PBE0-D3(BJ) predicts that the gas-phase reaction Cu(acac)(C2H4) → Cu(acac) + C2H4 (acac: acetylacetonato) has an interatomic distance from copper to the carbon atom of the leaving ligand in the reactant of 1.963 Å, a Σ(Wiberg-Mayer bond orders) to the leaving ligand of 0.84, a total Bader charge of the departing ligand in the reactant complex of -0.08 e and an unrelaxed electronic dissociation energy of 207 kJ/mol.